Calculated properties

DFT (r2SCAN) run on C4NbTa2W (Cmmm) finished: enthalpy of formation = -0.50 eV/atom
hybrid DFT (HSE06) run on BeCd3Se2Te2 (Pmm2) (remark: without LO-TO splitting) finished: highest-frequency Γ mode without LO–TO splitting = 445 1/cm
SOGGA run on LaPtSi3 (Fmm2) finished: average volume per atom = 17.8 A^3/atom
OFR2 run on HfTiNbSe6 (R3) finished: mean density of states in a window of roughly ±0.4 eV centred on E_F = 0.481 states/eV per atom
PET-OMat-S (machine-learned potential) run on Ba4Hf3O10 (I4/mmm), shear strain of +0.75% between the [100] and [001] directions (remark: without LO-TO splitting) finished: highest-frequency Γ mode without LO–TO splitting = 682 1/cm
DFT (r2SCAN) run on MgRu2Ta (P4/mmm) finished: enthalpy of formation = -0.39 eV/atom
hybrid DFT (HSE06) run on AgCsMgTe2 (I-4m2) finished: computed band gap = 2.48 eV
PET-OMAD-S+D3(BJ) (machine-learned potential) run on In2Te5 (I4/m) finished: elastic constant C44 = 17.29 GPa, ν_VRH = 0.240, speed of sound (longitudinal, polycrystalline) = 2.886 km s⁻¹, aggregate shear-wave velocity V_S = 1.687 km s⁻¹, Debye temperature derived from elastic moduli = 178.0 K